Q: What does r²SCAN+rVV10 give for K3PuSb2Te6 [C2/m]?
A: The band centre from the valence band top (filled shells, Sb 5s) is -8.31 eV, the electrons per atom (filled shells, Sb 5p) is 2.6, the electrons per atom (filled shells, Te 5s) is 1.8, the band centre from the valence band top (filled shells, Te 5s) is -10.40 eV, the electrons per atom (filled shells, Te 5p) is 4.6 and the band centre from the valence band top (filled shells, Te 5p) is -1.81 eV.

Task: estimate the r²SCAN+rVV10 result for RaCeCuS3 [Cmcm].
Answer: band centre from the valence band top (filled shells, S 3p) -3.76 eV

Q: What does r²SCAN+rVV10 give for Rb2SnS3 [P-1]?
A: The band centre from the valence band top (filled shells, S 3p) is -1.17 eV.

Task: estimate the r²SCAN+rVV10 result for Rb2U3SnS8 [R3m].
Answer: band centre from the valence band top (filled shells, Sn 5s) -6.13 eV, electrons per atom (filled shells, Sn 5p) 1.7, electrons per atom (filled shells, S 3p) 4.6 and band centre from the valence band top (filled shells, S 3p) -2.92 eV

Task: estimate the r²SCAN+rVV10 result for HgIn2Te3Se [P1].
Answer: band centre from the valence band top (filled shells, Te 5s) -10.78 eV, electrons per atom (filled shells, Te 5p) 4.4, band centre from the valence band top (filled shells, Te 5p) -2.17 eV, electrons per atom (filled shells, Se 4p) 4.6 and band centre from the valence band top (filled shells, Se 4p) -2.51 eV

Task: estimate the r²SCAN+rVV10 result for Rb3PaS8 [I-42m].
Answer: band centre from the valence band top (filled shells, S 3p) -2.78 eV

Q: What does r²SCAN+rVV10 give for Ba12FeSi3S20 [Pm]?
A: The band centre from the valence band top (filled shells, S 3p) is -2.00 eV.

Task: estimate the r²SCAN+U+rVV10 result for Na3Tl3MnCl8 [R-3m].
Answer: band centre from the valence band top (filled shells, Cl 3p) -1.93 eV

Task: estimate the DFT-r2SCAN result for HgGa4P4Se [R3m].
Answer: band centre from the valence band top (filled shells, P 3p) -3.43 eV, electrons per atom (filled shells, Se 4p) 4.9 and band centre from the valence band top (filled shells, Se 4p) -2.69 eV

Q: What does r²SCAN+rVV10 give for Cs3SrGe2Cl9 [P-3m1]?
A: The band centre from the valence band top (filled shells, Cl 3p) is -3.02 eV.

Task: estimate the r²SCAN+rVV10 result for InHCl [I4/mmm].
Answer: band centre from the valence band top (filled shells, Cl 3p) -2.90 eV

Q: What does r²SCAN+rVV10 give for SbAt3Cl8 [P-1]?
A: The band centre from the valence band top (filled shells, Cl 3p) is -2.84 eV.

Task: estimate the DFT-r2SCAN result for CuInS2 [Pna2_1].
Answer: band centre from the valence band top (filled shells, S 3p) -4.09 eV

Task: estimate the r²SCAN+rVV10 result for Ag2ScAlTe4 [I-4].
Answer: band centre from the valence band top (filled shells, Te 5s) -10.63 eV, electrons per atom (filled shells, Te 5p) 4.7 and band centre from the valence band top (filled shells, Te 5p) -2.04 eV

Q: What does r²SCAN+rVV10 give for K2CaCeTe4 [P2/m]?
A: The band centre from the valence band top (filled shells, Te 5s) is -9.67 eV, the electrons per atom (filled shells, Te 5p) is 4.9 and the band centre from the valence band top (filled shells, Te 5p) is -1.21 eV.

Q: What does DFT-r2SCAN give for Rb2Y4Cu4S9 [C2/m]?
A: The band centre from the valence band top (filled shells, S 3p) is -3.22 eV.

Q: What does DFT-r2SCAN give for La3BeTiS7 [P63]?
A: The band centre from the valence band top (filled shells, S 3p) is -3.33 eV.

Task: estimate the DFT-r2SCAN result for CaCuScSeS2 [Cmcm].
Answer: band centre from the valence band top (filled shells, S 3p) -3.28 eV

Q: What does r²SCAN+rVV10 give for LuNb6Cl18 [R-3]?
A: The band centre from the valence band top (filled shells, Cl 3p) is -4.39 eV.

Task: estimate the r²SCAN+rVV10 result for CaYAuTe2Se [Cmcm].
Answer: band centre from the valence band top (filled shells, Te 5p) -2.64 eV, electrons per atom (filled shells, Se 4p) 4.9 and band centre from the valence band top (filled shells, Se 4p) -3.40 eV

Task: estimate the r²SCAN+U result for KNaPuCl6 [P-31c].
Answer: band centre from the valence band top (filled shells, Cl 3p) -1.26 eV

Q: What does r²SCAN+U+rVV10 give for MnNpI6 [P-31m]?
A: The band centre from the valence band top (filled shells, I 5p) is -1.63 eV.

Task: estimate the r²SCAN+rVV10 result for CuAlI2Cl2 [C2].
Answer: band centre from the valence band top (filled shells, Cl 3p) -4.12 eV

Q: What does DFT-r2SCAN give for URuS3 [Pnma]?
A: The band centre from the valence band top (filled shells, S 3p) is -4.08 eV.

Task: estimate the r²SCAN+rVV10 result for K2SrSnTe4 [I-42m].
Answer: band centre from the valence band top (filled shells, Te 5s) -10.11 eV, electrons per atom (filled shells, Te 5p) 4.8 and band centre from the valence band top (filled shells, Te 5p) -1.41 eV

Q: What does r²SCAN+rVV10 give for Rb3Sc2CrTe6 [C2/m]?
A: The band centre from the valence band top (filled shells, Te 5s) is -10.59 eV, the electrons per atom (filled shells, Te 5p) is 4.8 and the band centre from the valence band top (filled shells, Te 5p) is -2.20 eV.

Task: estimate the DFT-r2SCAN result for thiospinel Lu2FeS4.
Answer: band centre from the valence band top (filled shells, S 3p) -3.31 eV

Q: What does r²SCAN+rVV10 give for KLiNpTe3 [P21/m]?
A: The band centre from the valence band top (filled shells, Te 5s) is -9.75 eV, the electrons per atom (filled shells, Te 5p) is 4.6 and the band centre from the valence band top (filled shells, Te 5p) is -1.30 eV.

Task: estimate the r²SCAN+rVV10 result for Fr3BAsP [Cc].
Answer: band centre from the valence band top (filled shells, P 3p) -1.54 eV

Q: What does DFT-r2SCAN give for CuAl2Cr3S8 [R3m]?
A: The band centre from the valence band top (filled shells, S 3p) is -3.47 eV.

Task: estimate the r²SCAN+rVV10 result for SrAuSbTe3 [P2_1/m].
Answer: band centre from the valence band top (filled shells, Te 5s) -11.36 eV, electrons per atom (filled shells, Te 5p) 4.7 and band centre from the valence band top (filled shells, Te 5p) -2.77 eV

Q: What does DFT-r2SCAN give for Ca3Ga2As4 [C2/c]?
A: The band centre from the valence band top (filled shells, As 4p) is -2.49 eV.